crystal  space group  case  theory  result  experiment
BaSrBiF  P4/nmm, No. 129  -  r2SCANh  theoretical minimum direct band gap 1.551 eV  -
HgZn₄Te₅  R3m, No. 160  uniaxial [1-100] strain of +3%, laterally clamped  hybrid DFT (HSE06)  theoretical minimum direct band gap 1.123 eV; strain-induced change in total energy 6.392 meV/atom; σ_uniaxial (tensile > 0) 2.210 GPa  -
BeCdO₂  I-42d, No. 122  at a pressure of 6 GPa  DFT (r2SCAN)  theoretical minimum direct band gap 2.098 eV  -
TiZr₃SSe₇  P3m1, No. 156  -  HSE06+D3  theoretical minimum direct band gap 0.898 eV  -
Y₄S₂TeSeH₄  C2/m, No. 12  in the La₄S₂TeSeH₄ lattice  hybrid DFT (HSE06)  theoretical minimum direct band gap 2.511 eV  -
YTlSSe  P-6m2, No. 187  uniaxial [0001] strain of -1.2%  hybrid DFT (HSE06)  theoretical minimum direct band gap 3.019 eV; strain-induced change in total energy 0.834 meV/atom; σ_uniaxial (tensile > 0) -0.800 GPa  -
Mg₃ZnO₄  C2/m, No. 12  -  mBJ  theoretical minimum direct band gap 5.589 eV  -
Ag₃SnF₇  Cm, No. 8  -  DFT-PBEsol  theoretical minimum direct band gap 0.700 eV  -
KAuS  Cmcm, No. 63  -  hybrid DFT (HSE06)  theoretical minimum direct band gap 3.184 eV  -
RbKNaAs  F-43m  on the lattice of RbKNaSb  DFT (LDA)  theoretical minimum direct band gap 0.231 eV  -
TiPt₂S₃Se₃  Cm, No. 8  -1.5% biaxial strain parallel to (001)  RS-DDH  theoretical minimum direct band gap 0.895 eV  -
zinc(II) selenide  -  -  GAM  theoretical minimum direct band gap 1.168 eV  band gap = 2.58 eV (298 K, direct)